First-principles data

crystal  space group  system  functional  remark  result
amorphous multicomponent oxide with In, Ga and Zn cations in a mole ratio of 3:2:1  -  O atom (neighbours Ga at 1.84 Å (which has 4 O), In at 2.11 Å (6 O), In at 2.14 Å (5 O); 2.73 Å from the defect) at an O vacancy (charge 0; the missing O was bonded to 1 In and 2 Ga; nearest metals In at 1.7 Å, Ga at 1.8 Å, Ga at 2.6 Å, Ga at 3.1 Å and In at 3.8 Å), 1 eV broadening, energies calibrated against the measured ZnO peak  r2SCAN with a full core hole  such values missed their lab check; a learned potential made the glass  rising-edge energy at 0.25 Mb in the O K-edge absorption spectrum 531.72 eV; centroid energy of the O K-edge absorption spectrum between 528 and 548 eV 538.47 eV; E$_{peak}$ (O K-edge XAS, peak 1 of 4) 533.4 eV; energy of the 2nd of 4 peaks in the O K-edge XANES 535.6 eV; hν at O K-edge XAS peak 3 of 4 540.8 eV; E$_{peak}$ (O K-edge XAS, peak 4 of 4) 543.2 eV
Cu  Fm-3m  Co-F pair (Co on Cu's site and F on Cu's site), 108-site supercell, 4.05 Å apart, on lattice sites 3.57 Å apart, sharing no host neighbours  PBEsol on rescaled r2SCAN geometries  the same calculation in r2SCAN missed its lab check on indium's pairs in Cu and Ag  binding energy (positive for attraction) -0.014 eV
gas-phase reaction Mo(CO)5 + HOSiH2OSiH2OH → MoH(OSiH2OSiH2OH)(CO)5  -  second reactant: a molecular model of a pair of neighbouring silanols; surface modeled: silica  PBE0-D3(BJ)//ωB97X-D3(BJ)  not checked against measurements; the path may end in a higher isomer of the product  Δ$_r$H(298 K) -2.6 kJ mol⁻¹
hexagonal La2O3  P-3m1  Hf on La's site next to interstitial O, charge 0, spin 1/2, about Cs symmetry, nucleus: O with 1 O at 2.13 Å and 5 La at 2.42 to 2.97 Å, with the most spin  HSE06  this charge is never the stable one  p contribution to the site's PAW-sphere spin magnetisation 0.418 electrons
4H-silicon carbide  P6$_3$mc, hexagonal  vanadium incorporated on the silicon sublattice paired with magnesium incorporated on the silicon sublattice, 4H polytype, charge 0, Cs symmetry, local vibrational mode: the 3rd highest of 3, mostly of atoms other than the defect's Mg, in a phonon gap  RPBE at r2SCAN's lattice  its lab check passed, but had no case like this  harmonic vibrational frequency (96-site supercell, single k-point) 660 1/cm
short-circuited MoN(0001)/Al$_{0.86}$B$_{0.14}$N(0001)/MoN(0001) capacitor with a wurtzite film and Mo-terminated electrodes  -  8 cation planes thick, ordered alloy with zigzag chains of the rarer cation, NiAs-type MoN strained to fit the film, single domain, at the interface that the polarization points toward  r2SCAN+rVV10  not checked against measurements; the electrode is strained by up to 6.4%; an interface reacted; the film reconstructed here  interfacial N–Mo contact density (N in the film, Mo in the electrode) 5.4 per nm²; shortest distance from a film nitrogen atom to an electrode molybdenum atom 2.13 Å; mean interfacial bond length between film N and electrode Mo 2.15 Å; interfacial Al–Mo contact density (Al in the film, Mo in the electrode) 23.3 per nm²; shortest distance from a film aluminum atom to an electrode molybdenum atom 2.70 Å; mean interfacial bond length between film Al and electrode Mo 2.88 Å
In at the coincidence interface of Mo(110) with Si-terminated 3C-SiC(111)  -  substituting on the most open Mo site, one solute atom per 0.84 nm², matched at 6:5 surface cells, rotated by 19.5°, SiC strained by 2.3% and 0.2%  r2SCAN  not checked against measurements; an idealized interface, with no sites tried inside the SiC  segregation energy from substitutional solution in bulk molybdenum (negative when the solute is bound) -0.05 eV
N dangling bond + H, backed by two Si, near the interface of Si$_3$N$_4$ on polar Al$_{0.25}$Ga$_{0.75}$N faces  -  amorphous Si$_3$N$_4$ on Al$_{0.25}$Ga$_{0.75}$N(000$\bar{1}$) (N face), interface no. 2, 4.6 Å from the interface into the Si$_3$N$_4$  HSE06  one site in one model; a lower structure may be missing; not checked against measurements  E$_{pass}$ (vs. H$_2$ molecules, E$_F$ at Al$_{0.25}$Ga$_{0.75}$N midgap, exothermic if negative) -2.21 eV
am-InGaZnO$_4$  -  In atom (bonded to 5 O; 3.63 Å from the defect) at interstitial H (charge +1; as a hydroxyl; nearest metals In at 2.5 Å, Zn at 2.5 Å, Zn at 2.5 Å, Ga at 2.8 Å and Zn at 3.1 Å)  HSE06 on r2SCAN geometries  such values missed their lab check, which had only other elements; a learned potential made the glass  ¹¹⁵In nuclear quadrupole coupling constant (C_Q) -193 MHz
N on Si's site with added H near the interface of SiO2 on Si0.75Ge0.25(001) strained to Si  -  Si$_{0.75}$Ge$_{0.25}$ side of interface 1, d = 3.8 Å  HISS  one site in one model; one charge is only metastable; the passivant doesn't stay bonded at the defect; the same calculation in HSE06 missed its lab check  0/-1 CTL relative to the Si$_{0.75}$Ge$_{0.25}$ VBM 1.50 eV
(2×2)-O/Ru(0001), 0.25 ML in hcp hollow sites  -  band of the rock of CH3 bonded to Si (mixed with the antisymmetric Si-C stretch of CH3 bonded to Si; the 3rd highest in wavenumber of 3 such; 3 modes per cell) at the reacting site after the step SiMe3(NMe2) → SiMe3* + NMe2*, 1.0 nm² per periodic cell  r2SCAN+rVV10  not checked against measurements; the product may have lower forms  absolute IR intensity A per cell (E-field perpendicular to the surface) 0.0 km/mol
[B(H$_3$SiO$_4$)$_2$(OH)] dissolved in water  -  trigonal planar, singlet, ligand bound by 2 O, protonated at O ×6; ligand, in any protonation state: silicate  ωB97M-V/SMD//B3LYP-D4 with 12 explicit outer waters  -  Σq_IAO(outer H2O) 0.32 e
V_Ga(H)_2 defect near the interface of an Al$_2$SiO$_5$ overlayer on GaN(0001)  -  depth 3.5 Å in the GaN, Ga-polar (0001) face against Al$_2$SiO$_5$, interface 1  r2SCAN  one site in one model; not checked against measurements  binding energy (positive if bound) relative to 2 separate atoms of interstitial H 5.1 Å into the GaN (Fermi level at the CBM of GaN) 7.44 eV
SiH$_2$I$_2$* → SiH$_2$I* + I* on F-precovered, Si-terminated Mo$_3$Si(110) (14.8 F/nm²)  -  slab cell with a surface area of 1.35 nm²  harmonic transition-state theory on RPBE//rev-vdW-DF2  the surface itself rearranges; the layer rearranges into a lower form than its reference; an adsorbed state may be short-lived; it may split as it lands; the layer has a lower arrangement that the search missed; counts from the reactant's rearranged layer; the top may be too high, as its layer is in a higher form than the reactant's; may include a further rebuilding of the surface; only an estimate, as no saddle converged; the reactant is unbound in this method, so this means little  log10 of the rate constant of the forward reaction in s⁻¹ at 200 °C -28.5; log10 of the rate constant of the forward reaction in s⁻¹ at 300 °C -21.5; log10 of the rate constant of the forward reaction in s⁻¹ at 400 °C -16.6
Bi_B–V_N complex in free-standing monolayer h-BN  -  -  HSE06  -  thermodynamically stable charge state with the Fermi level at mid-gap 0.00 e; upper end of the range of stable charges 1 e; minimum stable charge state -1 e
the aqueous cleavage of the Si-Si bond of SiF3-SiH2PH2 (a cluster model of phosphorus-doped silicon) by OH⁻  -  3 further explicit waters, etchant at 1 mol/L, associative path  LC-ωPBE-D3(BJ)/SMD//B3LYP-D4  this method missed its lab check; in ωB97M-V/SMD it lies below a neighboring minimum, so is no barrier from that side  Gibbs free energy change at 25 °C from the separated reactants to the third transition state (2 H transfers) 4.9 kJ mol⁻¹
wet-etch step in which HF in water breaks the Ga-P bond of the GaP cluster model Ga(OH)$_2$(H$_2$O)-PH$_2$  -  3 additional explicit water molecules, 1 M etchant, alternative to the lowest pathway found, incoming group binds to the metal first  LC-ωPBE-D3(BJ)/SMD//B3LYP-D4  this method missed its lab check; the metal has fewer neighbors than in many solids, so may react far more easily than its film; the metal may hold too few waters; ωB97M-V's barriers on metals are below measured ones  effective activation Gibbs energy at 25 °C (maximum rise above the lowest preceding minimum, reactants included) 62.8 kJ mol⁻¹
Ge dangling bond backed by two Si and one Ge near the interface of SiO$_2$ on relaxed Si$_{0.25}$Ge$_{0.75}$(001)  -  1.4 Å into the Si0.25Ge0.75 from interface 1, total charge 0, reaction: Ge• + NH3 → Ge-NH2 + H  LC-ωPBE  one path at one site in one model; the bonds that change differ from those named; the released atom ends up bonded, not free; an end point may not be fully relaxed; the products have a lower arrangement; not checked against measurements  reverse energy barrier 1.19 eV
rhombohedral YOF  R-3m  interstitial Cr  r2SCAN  this charge state isn't settled  d$_{NN}$(Cr–O) at q = -2 2.16 Å
H/Mo(110) at a coverage of 10.7 atoms/nm²  -  recoil ejection of H from the surface, momentum imparted along the outward normal to the topmost atom, H, held to the surface by 3 H-Mo bonds, 0.84 nm² surface cell at 0 K  r2SCAN  this method missed its lab check on differences between elements' cohesive energies  energy to remove a neutral H atom to infinity without relaxation 3.19 eV
rock salt ZnO with Sn on 4.17% of the cation sites and compensating vacancies on 4.17% of the cation sites  -  stress-free, one quasi-random Zn44Sn2O48 cell  LDA  the same calculation in r2SCAN+rVV10 missed its lab check  E − E$_{wz}$ 129.1 meV per formula unit
palladium monosilicide (PdSi)  Pnma, orthorhombic  free-standing 0.64 nm diameter [100] nanowire, 12 atoms per unit cell, composition Pd$_6$Si$_6$, T = 300 K, transport along the wire axis  RPBE on rescaled r2SCAN geometries  not checked against measurements  ballistic conductance at E − E$_F$ = -0.2 eV 1.72 G₀; ballistic conductance at E − E$_F$ = -0.1 eV 2.46 G₀; ballistic conductance at E − E$_F$ = +0.1 eV 1.05 G₀; ballistic conductance at E − E$_F$ = +0.2 eV 1.00 G₀
rutile titanium dioxide  P4$_2$/mnm, tetragonal  iridium incorporated on the titanium sublattice (Ir$_{\mathrm{Ti}}$), charge +2, spin 3/2, about D2h symmetry, nucleus: Ti with 6 O at 1.86 to 2.06 Å, 3.06 Å from the atom with the most spin, mean of 2 alike  PBEsol on HSE06 geometries  hardly checked against measurements for such a metal  A$_{iso}$(⁴⁷Ti) -3.74 MHz; axial component of the ⁴⁷Ti hyperfine tensor, (A∥ − a$_{iso}$)/2 -0.75 MHz
isolated Na adatom on O-terminated TiN(111) (a full O monolayer in place of the next N layer)  -  -  rev-vdW-DF2  the same calculation in r2SCAN+rVV10 missed its lab check on metal adatoms; an idealized termination  adatom adsorption energy, E$_{ads}$ = E(slab+atom) − E(slab) − E(atom) -2.872 eV